{"formula": "ordered Hf0.5Zr0.5O2", "sg": "No. 7", "case": "fluorine-on-oxygen substitution complexed with a lanthanum-on-zirconium substitution, polar orthorhombic phase, Hf and Zr in alternate (001) planes, charge 0, on the O site with 2 Zr at 2.04 to 2.16 Å and 1 Hf at 2.13 Å, atom: O with 2 Hf at 2.11 to 2.23 Å, 1 Zr at 2.17 Å and 1 La at 2.39 Å, 2.4 Å from the defect", "xc": "r2SCAN ΔSCF", "remark": "such values missed their lab check", "core-level O 1s binding-energy shift (relative to the same site in the perfect crystal) [eV]": -0.31, "core-level O 1s binding-energy shift (relative to the mean over O's sites in the perfect crystal) [eV]": -0.09, "initial-state part of the O 1s shift (relative to the same site in the perfect crystal) [eV]": -0.29, "final-state (screening) part of the O 1s shift (relative to the same site in the perfect crystal) [eV]": -0.02}
{"formula": "bare (001)-oriented monoclinic HfO2 surface", "case": "ordered monolayer of the alcohol C10H5F17O (R-OH → RO* + H*, R = 1H,1H,2H,2H-perfluorodecyl, H* on a surface anion), packing density 1.9 molecules/nm², 1 per supercell", "xc": "BEEF-vdW on rev-vdW-DF2 geometries", "remark": "this kind of calculation missed its lab check; such changes were mostly too negative; the surface may rebuild to a lower form; the reference surface relaxed to a lower form", "change in work function on coating (the step in the vacuum level, with no band bending) [eV]": -0.56}
{"formula": "amorphous Si:H at 10 at.% H concentration (cell composition H12Si108)", "case": "reaction Si-H + NH3 → Si-NH2 + H2 of one molecule with one Si-H bond, at one 1.5 Å bond picked as typical, with the attacked Si bonded to H at 1.50, Si at 2.35, Si at 2.36 and Si at 2.36 Å, and the leaving H to 1 Si, with the molecule beside it, before it reacts", "xc": "r2SCAN+rVV10", "remark": "a learned potential made the glass", "distance from the attacked Si to the leaving H [Å]": 1.57, "distance from the attacked Si to the molecule's N [Å]": 1.90, "distance from the molecule's N to the transferred H [Å]": 1.03, "distance from the leaving H to the transferred H [Å]": 2.22}
{"formula": "β-Ga2O3(100) slab in vacuum (6 cation layers, bulk space group C2/m)", "case": "indexed on a 12.2 × 3.0 × 5.8 Å cell, 2×1 cell, bare, doped with 1 Sn for Ga and 1 N for O per 35 Å² cell, dopants in the outermost cation layer", "xc": "r2SCAN on r2SCAN+rVV10 geometries", "remark": "the same calculation in r2SCAN+rVV10 missed its lab check", "segregation energy from the film's middle (negative if favorable) [eV per Sn]": 0.085}
{"formula": "wurtzite AlN", "case": "germanium-on-aluminum substitution complexed with a lithium-on-aluminum substitution, lowest-energy configuration for each charge state", "xc": "r²SCAN", "remark": "not checked against measurements", "lowest principal value of the elastic dipole (positive if it expands the crystal) (charge 0) [eV]": 1.7, "middle principal value of the elastic dipole (positive if it expands the crystal) (charge 0) [eV]": 6.1, "highest principal value of the elastic dipole (positive if it expands the crystal) (charge 0) [eV]": 6.2}
{"formula": "amorphous InGaZnO4 with 6.9 OH per nm²", "case": "reaction OH* + HCOOH → O2CH* + H2O (surface group's replacement), 1.16 nm² cell", "xc": "rev-vdW-DF2//r2SCAN+rVV10", "remark": "not checked against measurements; no saddle was found; one patch of a glass that a learned potential made; the barrier from the intact adsorbed state is unknown", "overall barrier (largest rise from any state to a later one, desorption included) [eV]": 0.64}
{"formula": "baddeleyite (ZrO2)", "case": "aluminum-on-zirconium substitution complexed with an aluminum-on-zirconium substitution, charge -1, spin 1/2, about C1 symmetry, nucleus: Zr with 7 O at 2.09 to 2.25 Å, 4.0 Å from the atom with the most spin", "xc": "PBEsol on HSE06 geometries", "remark": "this charge is never the stable one", "quadrupole coupling eQVzz/h of ⁹¹Zr [MHz]": -36.1, "net spin on the atom (in its Voronoi cell) [electrons]": 0.002}
{"formula": "ferroelectric LiTaO3", "sg": "R3c", "case": "Fe on Li's site", "xc": "DD-RSH-CAM", "remark": "this method missed its lab check on levels", "zero phonon line (hole capture at charge +1) [eV]": 4.25, "relaxation energy (hole capture at charge +1) [eV]": 1.18, "mean phonon energy (hole capture at charge +1) [meV]": 72, "lower bound on the Huang Rhys factor (hole capture at charge +1)": 16.6, "classical barrier to nonradiative capture (hole capture at charge +1) [eV]": 1.99, "emission peak if radiative (hole capture at charge +1) [eV]": 3.07}
{"formula": "amorphous Ga-Zn oxide (Ga:Zn = 5:1)", "case": "O atom (neighbours Ga at 1.80 Å (which has 4 O), Ga at 1.82 Å (5 O), Zn at 2.09 Å (5 O); 3.04 Å from the defect) at an O vacancy (charge +2; the missing O was bonded to 3 Ga; nearest metals Ga at 2.6 Å, Ga at 2.7 Å, Ga at 2.8 Å, Ga at 3.0 Å and Ga at 3.4 Å), 1 eV broadening, energy scale calibrated to ZnO's measured peak", "xc": "LAK with a full core hole on r2SCAN geometries", "remark": "not checked against measurements; a learned potential made the glass", "peak cross-section of the O K-edge absorption (1st of 2 peaks) [Mb]": 0.98, "peak cross-section of the O K-edge absorption (2nd of 2 peaks) [Mb]": 0.82}
{"formula": "Ru", "sg": "No. 194", "case": "randomly placed Re atoms on Ru sites, concentration of 25.0 per 100 host sites, no thermal vibrations, isotropic average", "xc": "PBEsol + Kubo-Greenwood", "residual resistivity [μΩ cm]": 12.8, "residual resistivity per defect concentration [μΩ cm per % of sites]": 0.51}
{"formula": "WSe2", "sg": "No. 194", "case": "2H structure, (0001)[2-1-10] shear strain applied, other strain components free to relax", "xc": "optB88-vdW", "remark": "not checked against measurements", "engineering shear strain at the peak stress [%]": 7.0}
{"formula": "fcc Ni", "case": "indium–vacancy pair, lowest-energy structure on the migration pathway", "xc": "GGA-PBEsol", "local moment on the solute [μB]": -0.1, "change in the total moment from the defect [μB]": -2.8}
{"formula": "NH2 adsorbed on hydroxylated α-Al2O3(0001), with 5.1 terminal OH and 5.1 bridging OH per nm²", "case": "coverage 0.73 per nm², intact", "xc": "r2SCAN+rVV10", "remark": "at best metastable, as a reacted form is lower in r2SCAN+rVV10; a bond of the surface opens", "deformation energy of the surface [eV]": 1.05, "deformation energy of the adsorbate [eV]": 0.02, "interaction energy of the deformed adsorbate and surface [eV]": -2.13, "nonlocal dispersion term of the adsorption energy [eV]": -0.17, "zero-point energy change on adsorption [eV]": 0.14, "highest harmonic wavenumber of the adsorbate [cm-1]": 3466}
{"formula": "amorphous ternary oxide containing gallium and zinc in a mole ratio of 1 to 1", "case": "O atom (neighbours Ga at 1.84 Å (which has 4 O), Ga at 1.96 Å (5 O), Zn at 2.02 Å (4 O); 1.92 Å from the defect) at an O vacancy (charge +2; the missing O was bonded to 2 Ga and 1 Zn; nearest metals Ga at 1.9 Å, Ga at 2.0 Å, Zn at 2.2 Å, Zn at 3.1 Å and Ga at 3.2 Å), 1 eV broadening, energies calibrated against the measured ZnO peak", "xc": "r2SCAN with a full core hole", "remark": "not checked against measurements; a learned potential made the glass", "peak cross-section of the O K-edge absorption (1st of 2 peaks) [Mb]": 1.04, "peak cross-section of the O K-edge absorption (2nd of 2 peaks) [Mb]": 0.44}
{"formula": "α-cristobalite SiO2(101) with 4.9 single silanols per nm²", "case": "band of the antisymmetric C-H stretch of CH3 bonded to C (2 modes per cell) at the reacting site after the step O-H* + Hf(MeCp)2Me(OMe) → O-Hf(MeCp)Me(OMe)* + MeCpH, 1.6 nm² cell", "xc": "rev-vdW-DF2", "remark": "the product may have lower forms", "mean length of the stretching bonds [Å]": 1.102}
{"formula": "nitrogen on the oxygen site with added hydrogen near the interface of a-Al2O3 on a-InGaZnO4", "case": "distance from interface 2 into the amorphous InGaZnO4: 6.6 Å", "xc": "TASK", "remark": "one site in one model; a metastable level in HSE06; the glass itself may hold the carrier; the passivant doesn't stay bonded at the defect; includes a wider rearrangement of the stack; the same calculation in HSE06 missed its lab check", "transition level above valence band of amorphous InGaZnO4 (+1/0) [eV]": 0.08}
{"formula": "periclase (MgO)", "case": "titanium-on-magnesium substitution, charge +1, spin 1/2, about D4h symmetry, nucleus: Mg with 6 O at 2.08 to 2.13 Å, 3.0 Å from the atom with the most spin, mean of 4 alike", "xc": "r2SCAN on HSE06 geometries", "quadrupole coupling eQVzz/h of ²⁵Mg [MHz]": -0.80, "net spin on the atom (in its Voronoi cell) [electrons]": 0.002}
{"formula": "first transition state in the aqueous cleavage of the Si-O bond of Si(OH)2-O in the ring Si(OH)2O(SiH2O)2 (a cluster model of strained SiO2) by H2F3⁻", "case": "3 further explicit waters, etchant at 1 mol/L, associative path; at this point: Si-F forms and H transfer", "xc": "ωB97M-V/SMD//B3LYP-D4", "Si-O Wiberg bond order (bond to the leaving group)": 0.69, "intrinsic atomic orbital charge on the central Si [e]": 1.91, "intrinsic atomic orbital charge on the leaving O [e]": -1.02, "Si-F Wiberg bond order (forming bond)": 0.19}
{"formula": "half a monolayer of O in threefold-hollow sites on W(110), 2×1", "case": "band of the W-O stretch of O bonded to Hf and three W (the 3rd highest in wavenumber of 3 such; one mode per cell) at the reacting site after the step HfCl4 → HfCl3* + Cl*, A_cell = 1.1 nm²", "xc": "r2SCAN+rVV10", "remark": "not checked against measurements; the product may have lower forms", "infrared intensity (per cell, field normal to the surface) [km/mol]": 0.5}
{"formula": "monolayer AgGaP2S6 in the CuInP2S6 structure", "case": "energy-minimized from a polar starting model", "xc": "r2SCAN+rVV10", "remark": "not checked against measurements; it has no polar well", "valence band maximum relative to the vacuum above (at K) [eV]": -6.038, "conduction band minimum relative to the vacuum above (at Γ) [eV]": -4.331}
{"formula": "dissociation of Rh(cyclo[C(CHCH3)CHCHCHCH])(COD)* into Rh(COD)* and cyclo[C(CHCH3)CHCHCHCH]* on the Rh(211) surface", "case": "cod: 1,5-cyclooctadiene", "xc": "optB88-vdW//rev-vdW-DF2", "remark": "the same calculation in rev-vdW-DF2 missed its lab check; a bond is so stretched that an adsorbate may be little more than its pieces; an adsorbate's ring lies on the surface, and has nearly left its metal", "activation barrier from the adsorbed reactant [eV]": 0.35}
{"formula": "C-type Y2O3", "case": "silicon-on-yttrium substitution complexed with an oxygen vacancy, charge +2, spin 1/2, on the Y site with 6 O at a mean 2.28 Å, about C1 symmetry, nucleus: O with 1 Si at 1.68 Å and 3 Y at 2.46 to 2.76 Å, 2.46 Å from the atom with the most spin", "xc": "r2SCAN on HSE06 geometries", "quadrupole coupling eQVzz/h of ¹⁷O [MHz]": -3.81, "net spin on the atom (in its Voronoi cell) [electrons]": 0.044}
{"formula": "amorphous Y2O3 with one added Ru atom", "case": "net charge +2, Fermi energy at midgap, cell average over ground-state sites", "xc": "r2SCAN+rVV10 on r2SCAN geometries", "remark": "not checked against measurements; a learned potential made the glass; the glass settled further in some cells", "solution energy (against bulk Ru) [eV]": 2.16, "solution energy (against a free Ru atom) [eV]": -4.51}
{"formula": "Si(100)-(2×1), with one H on each dimer atom", "case": "band of the antisymmetric Hf-N stretch of N bonded to two C and Hf (mixed with the rock of CH3 bonded to C; skeletal bend at N bonded to two C and Hf; one mode per cell) at the reacting site after the step Si-H* + Hf(NEt2)4 → Si-Hf(NEt2)3* + HNEt2, 1.2 nm² cell", "xc": "rev-vdW-DF2", "remark": "not checked against measurements; the product may have lower forms", "infrared intensity (per cell, field normal to the surface) [km/mol]": 0.9}